Calculated properties

compound	symmetry	measured	method	result
chalcopyrite InLiS2	-	-	DFT (PBE)	net moment 0.00 μB/atom
orthorhombic FeF3	Cmcm	FeF3 (R-3c): formation enthalpy -1042.3 kJ/mol (298 K)	DFT (r2SCAN)	energy of formation -2.52 eV/atom
orthorhombic BiOF	Pnma	BiOF (E0_1 type, P4/nmm): density 9.1 g/cm³	r2SCAN+D4	density 9.39 g/cm³; energy above competing phases 13 meV/atom
tetragonal FeRb3O4	I-42m	-	DFT (PBE)	density 3.55 g/cm³; energy above competing phases 13 meV/atom; cohesive energy 3.84 eV/atom